First-principles data

the reaction Ru(CH2CHCH2)2(cod)* → Ru(CH2CHCH2)(CH2CHCH)(cod)* + H* on Ru(0001) precovered with 7.5 CO per nm² (1.59 nm² cell, cod: 1,5-cyclooctadiene) was studied in RPBE//rev-vdW-DF2 (remark: the reactant is unbound in this method, so this means little), where its forward barrier Ea,fwd, referenced to the adsorbed reactant equals 0.68 eV.
Within RPBE//rev-vdW-DF2, the elementary step cyclo[CH2CH2CH2CH2CH2CH]* → cyclo[CH2CH2CH2CH2CHCH]* + H* on the Ir(100) surface is found to have a forward barrier Ea,fwd, referenced to the adsorbed reactant of 0.43 eV.
the formation of SiHCl2* and Cl* from SiHCl3* on the Co/Si-terminated CoSi(100) slab with PF3 preadsorbed at a surface density of 4.3 nm⁻² (supercell area of 1.17 nm²) was studied in r²SCAN+rVV10//rev-vdW-DF2 (remark: the same calculation in rev-vdW-DF2 missed its lab check on clean surfaces' barriers; an adsorbed state may be short-lived; the saddle has no imaginary mode on a rigid slab; an earlier saddle may be higher; the slab's lower magnetic state isn't used), where its forward barrier Ea,fwd, referenced to the adsorbed reactant equals 1.25 eV.
the surface reaction CH3CH(CH2)N_ads → CH3CH(CH)N_ads + H_ads on CoSi2(110), Co/Si termination was studied in optB88-vdW//rev-vdW-DF2 (remark: the same calculation in rev-vdW-DF2 missed its lab check), where its forward barrier Ea,fwd, referenced to the adsorbed reactant equals 0.46 eV.